Calculated properties

formula  space group  system  method  remark  formation energy per atom [eV/atom]
trigonal intermetallic PdNi3Au3In3  P3m1  -  PET-OMat-S (machine-learned potential)  -  -0.1
Li2BaSiSTeSe2  Cm  -  AM05  -  -1.2
NaYIn2I6  R3  -  LAK  doubtful: it includes the strain energy of another functional's geometry  -1.3
Zn3Pb2S4Se  I-4m2  -  r2SCAN-L  doubtful: it includes the strain energy of another functional's geometry  -0.7
orthorhombic intermetallic ScZr5Co6  Immm  spins ferromagnetic  mBEEF  doubtful: it includes the strain energy of another functional's geometry  -0.5
rhombohedral intermetallic AgInSn  R3m  -  LDA  doubtful: it includes the strain energy of another functional's geometry  0.1
tetragonal intermetallic Ti8Co3Ag  P4/mmm  -  r2SCAN  -  -0.2
rhombohedral CdCeOP  R-3m  -  BEEF-vdW  doubtful: it includes the strain energy of another functional's geometry  -1.7
monoclinic C12H8AgN5O3  C2  -  LDA  doubtful: it includes the strain energy of another functional's geometry  0.0
orthorhombic Au2HgS2SnTe2  Fmm2  -  MACE-MPA-0 (machine-learned potential)  -  -0.1
rhombohedral ordered In0.6Al0.4P  R3m  -  WC  doubtful: it includes the strain energy of another functional's geometry  -0.3
YHf2NbO8  I-4m2  -  BLYP  doubtful: it includes the strain energy of another functional's geometry  -3.2
tetragonal intermetallic Zr6WPd  I4/mmm  -  SevenNet-0 (machine-learned potential)  -  -0.1
trigonal IrLaO6Sb  P312  -  vdW-DF-C09  doubtful: it includes the strain energy of another functional's geometry  -1.9
tetragonal TaNi6Ge (tantalum nickel germanide)  P4/mmm  -  PET-OMat-S (machine-learned potential)  -  -0.3
NbW4PtAl2  Pm  -  HSE06  -  -0.1